- amorphous SiO2 with 4.1 OH per nm², reaction O-[C3H9Si]* + Hf(NEtMe)4 → O-Hf(NEtMe)3* + [C3H9Si]NEtMe (Hf(NEtMe)4 = tetrakis(ethylmethylamido)hafnium) at a full inhibitor layer of (dimethylamino)trimethylsilane (bound by SiMe3(NMe2) + H* → SiC3H9* + C2H7N; 2.8 per nm²), 1.45 nm² cell: r2SCAN+rVV10 (remark: not checked against measurements; a higher saddle may lie on the way; from a constrained structure, not a true saddle; one patch of a glass that a learned potential made; the slab has a lower form) transition-state energy (relative to the separated reactants) 1.86 eV, activation barrier (from the adsorbed state) 2.60 eV